Er-doped, O-deficient anatase TiO2 (2 Er_Ti + 1 V_O in 16 f.u.), most stable configuration found, fully relaxed cell, P1 symmetry; r²SCAN+rVV10 (remark: not checked against measurements; the anatase cell is probably only metastable); average length of the bonds to erbium 2.183 angstrom; Er-site ECoN 5.7; average length of the bonds to titanium 1.934 angstrom; Ti-site ECoN 5.6